tetragonal TiCl2F2 (space group I41/a, no. 88)
functional: DFT-r2SCAN
remark: with most of the surface rearranged
Wulff area fraction of the main facet family: 97 %
equilibrium crystal shape (ECS) flatness: 1
Wulff shape elongation: 1.06
sphericity Ψ of the equilibrium particle shape: 0.86

monoclinic CuNbO3 (space group C2/m, no. 12)
functional: DFT-r2SCAN
Wulff area fraction of the main facet family: 43 %
equilibrium crystal shape (ECS) flatness: 1.05
Wulff shape elongation: 1.21
sphericity Ψ of the equilibrium particle shape: 0.88
formation energy of a 5-nanometer particle: -2.070 eV atom⁻¹

hexagonal RbSc15O4 (space group P-6m2, no. 187)
functional: DFT-PBEsol
Wulff area fraction of the main facet family: 78 %
Wulff shape elongation: 1
formation energy of a 5-nanometer particle: -1.054 eV atom⁻¹

Ta2Se (space group P4/nmm)
functional: DFT-r2SCAN
Wulff area fraction of the main facet family: 90 %
equilibrium crystal shape (ECS) flatness: 18.17
Wulff shape elongation: 1

bismuth-II
functional: r2SCAN+rVV10
Wulff area fraction of the main facet family: 22 %
Wulff-shape surface energy Σγ_hkl A_hkl/ΣA_hkl: 0.43 J m⁻²
formation energy of a 5-nanometer particle: 0.181 eV atom⁻¹
experiment: Bi (phase not stated): mean surface energy = 0.55 J/m² (523 K, approximate value)

triclinic BaHf6Ta2Sb4S24 (space group P1, no. 1)
functional: DFT-r2SCAN
Wulff area fraction of the main facet family: 56 %

tetragonal La6Th2O8Te5 (space group I4/mmm, no. 139), face: (1 0 3)
functional: DFT-r2SCAN
Wulff area fraction of the main facet family: 85 %
equilibrium crystal shape (ECS) flatness: 10.56
Wulff shape elongation: 1
{103} Wulff area fraction: 0.0 %

MnN (space group P4/mmm)
functional: DFT-r2SCAN
Wulff area fraction of the main facet family: 70 %

tetragonal Ti2CN (space group I41/amd, no. 141)
functional: DFT-r2SCAN
remark: 100% if the elements aren't told apart
Wulff area fraction of the main facet family: 67 %

orthorhombic SnTa2O6 (space group Pnma, no. 62)
functional: DFT-r2SCAN
Wulff area fraction of the main facet family: 29 %
equilibrium crystal shape (ECS) flatness: 1.22
sphericity Ψ of the equilibrium particle shape: 0.87

monoclinic KLi2TaSi4O12 (space group C2, no. 5)
functional: DFT-r2SCAN
Wulff area fraction of the main facet family: 72 %

orthorhombic LiPt3 (space group Cmmm, no. 65)
functional: DFT-r2SCAN
remark: 62% if the elements aren't told apart
Wulff area fraction of the main facet family: 32 %

monoclinic cadmium tin arsenide (space group P2/m, no. 10)
functional: r2SCAN+rVV10
Wulff area fraction of the main facet family: 44 %

rhombohedral RbHf4N5 (space group R-3m, no. 166)
functional: DFT-PBEsol
Wulff area fraction of the main facet family: 64 %
Wulff shape elongation: 1
sphericity Ψ of the equilibrium particle shape: 0.63

trigonal RbHf5N6 (space group P-3m1, no. 164), face: (0 1 4)
functional: DFT-r2SCAN
Wulff area fraction of the main facet family: 66 %
Wulff shape elongation: 1
sphericity Ψ of the equilibrium particle shape: 0.61
formation energy of a 5-nanometer particle: -1.603 eV atom⁻¹
{014} Wulff area fraction: 34 %

wurtz-stannite Cu2MgSiS4
functional: DFT-r2SCAN
Wulff area fraction of the main facet family: 36 %
Wulff-shape surface energy Σγ_hkl A_hkl/ΣA_hkl: 0.41 J m⁻²
formation energy of a 5-nanometer particle: -0.776 eV atom⁻¹

CsSi3P2 (space group Cmc21)
functional: r2SCAN+rVV10
Wulff area fraction of the main facet family: 61 %
Wulff shape elongation: 1.04
formation energy of a 5-nanometer particle: -0.199 eV atom⁻¹

tetragonal potassium disilicate (space group I4/m, no. 87)
functional: DFT-r2SCAN
Wulff area fraction of the main facet family: 80 %
equilibrium crystal shape (ECS) flatness: 1

triclinic Ba16Hf8S35 (space group P1, no. 1)
functional: r2SCAN+rVV10
Wulff area fraction of the main facet family: 54 %

rhombohedral Sc2Zr10Ga4C7Br (space group R-3m, no. 166)
functional: DFT-r2SCAN
Wulff area fraction of the main facet family: 68 %
Wulff shape elongation: 1
sphericity Ψ of the equilibrium particle shape: 0.64
formation energy of a 5-nanometer particle: -0.771 eV atom⁻¹

triclinic Y2Ti(AsF6)4F6 (space group P-1, no. 2)
functional: DFT-r2SCAN
Wulff area fraction of the main facet family: 79 %

triclinic CaN9 (space group P-1, no. 2)
functional: DFT-r2SCAN
remark: with most of the surface rearranged
Wulff area fraction of the main facet family: 44 %
formation energy of a 5-nanometer particle: -0.136 eV atom⁻¹

tetragonal LaPrHo2Sb2Se2 (space group I4/mmm, no. 139), face: (0 0 1)
functional: DFT-r2SCAN
remark: 100% if the elements aren't told apart
Wulff area fraction of the main facet family: 65 %